Simulation summary

Task: estimate the r²SCAN+SOC result for a neutral vacant gold site (site 6 of 7) in Au₁₃Pt₂ (P-1, no. 2) (supercell size: 30 atoms).
Answer: density of states within about 0.4 eV of the Fermi level 0.332 states/eV per atom

Task: estimate the BEEF-vdW result for a scandium atom occupying a titanium lattice site in tistarite (Ti₂O₃) (1/16 substitution).
Answer: density of states within about 0.4 eV of the Fermi level 0.590 states/eV per atom

Task: estimate the HSE06 result for Ca2ScAg3 (P4/mmm).
Answer: density of states within about 0.4 eV of the Fermi level 0.603 states/eV per atom

Task: estimate the HSE06 result for Au substituting for Ag in AgTlO2 (R-3m) (25% Au).
Answer: density of states within about 0.4 eV of the Fermi level 0.042 states/eV per atom

Task: estimate the PBEsol result for RhAg2In (P4/mmm).
Answer: density of states within about 0.4 eV of the Fermi level 0.277 states/eV per atom

Task: estimate the r2SCAN result for the Sc₂SeS(11-20) surface (P6₃/mmc, no. 194) (t_film = 5.5 Å).
Answer: density of states within about 0.4 eV of the Fermi level 0.520 states/eV per atom

Q: What does SCAN+rVV10 give for an arsenic atom occupying a niobium lattice site in D022 Al₃Nb (1/9 substitution)?
A: The density of states within about 0.4 eV of the Fermi level is 0.205 states/eV per atom.

Q: What does HSE06 give for a neutral copper-on-zirconium antisite defect in ZnCu₄Zr (F-43m, no. 216) (supercell size: 24 atoms)?
A: The density of states within about 0.4 eV of the Fermi level is 0.356 states/eV per atom.

Q: What does r2SCAN give for the neutral oxygen interstitial in Ti₂HfC (Cmmm, no. 65) (supercell size: 36 atoms)?
A: The density of states within about 0.4 eV of the Fermi level is 0.693 states/eV per atom.

Task: estimate the r2SCAN result for a neutral tantalum-on-niobium antisite defect in Nb₄TaGe₃ (C2/c, no. 15) (supercell size: 32 atoms).
Answer: density of states within about 0.4 eV of the Fermi level 0.508 states/eV per atom

Task: estimate the r²SCAN+SOC result for CuIr₂Sc₃ (P4/mmm, no. 123).
Answer: density of states within about 0.4 eV of the Fermi level 0.435 states/eV per atom

Q: What does HSEsol give for a neutral nickel-on-titanium antisite defect in NiTiSi₄ (C2/m, no. 12) (supercell size: 36 atoms)?
A: The density of states within about 0.4 eV of the Fermi level is 0.261 states/eV per atom.

Q: What does PBEsol give for ScMn4Al8 (I4/mmm)?
A: The density of states within about 0.4 eV of the Fermi level is 0.669 states/eV per atom.

Task: estimate the optPBE-vdW result for a neutral Ge vacancy in Pd3Ni3GeSi5 (P4mm) (48-atom cell).
Answer: density of states within about 0.4 eV of the Fermi level 0.272 states/eV per atom

Task: estimate the PBEsol result for a germanium atom occupying an aluminum lattice site (next to 2 Ag and 10 Al) in Al₆Ag₅ (C2/m, no. 12) (1/18 substitution).
Answer: density of states within about 0.4 eV of the Fermi level 0.292 states/eV per atom

Task: estimate the BLYP result for TaNbPt4Al10 (Cmmm).
Answer: density of states within about 0.4 eV of the Fermi level 0.410 states/eV per atom

Task: estimate the WC result for Be substituting for Mn in MnAl (Pm-3m) (25% Be).
Answer: density of states within about 0.4 eV of the Fermi level 0.833 states/eV per atom, spin polarisation near the Fermi level -54.32 %, net spin moment of the cell 4.294 μB and largest spin moment on one atom 1.470 μB

Q: What does PBEsol give for a neutral vacant phosphorus site (site 1 of 2) in In₅N₃P₂ (R3m, no. 160) (supercell size: 30 atoms) (remark: doubtful: it relaxed to a cell whose proportions differ from the given one's by over 8%)?
A: The density of states within about 0.4 eV of the Fermi level is 0.159 states/eV per atom.

Task: estimate the HSE12s result for MoTi₄C₅ (R-3m, no. 166).
Answer: density of states within about 0.4 eV of the Fermi level 0.178 states/eV per atom

Task: estimate the WC result for AuCuAg₁₂ (Cmmm, no. 65).
Answer: density of states within about 0.4 eV of the Fermi level 0.262 states/eV per atom

Q: What does HSE06 give for GaIn (Cmmm, no. 65)?
A: The density of states within about 0.4 eV of the Fermi level is 0.386 states/eV per atom and the energy of mixing from In and Ga in the I4/mmm structure is 33.22 meV/atom.

Task: estimate the WC result for Fe₄Mn₃ (Fmm2, no. 42).
Answer: density of states within about 0.4 eV of the Fermi level 1.258 states/eV per atom, spin polarisation near the Fermi level 43.68 % and largest spin moment on one atom 2.241 μB

Task: estimate the HSE12 result for Bi substituting for Si (site 2 of 2) in CaSi3 (I4/mmm) (1 in 48).
Answer: density of states within about 0.4 eV of the Fermi level 0.245 states/eV per atom

Task: estimate the HSE06 result for Sc substituting for Y in CaYPd5Si2 (P4/mmm) (1 in 4).
Answer: density of states within about 0.4 eV of the Fermi level 0.375 states/eV per atom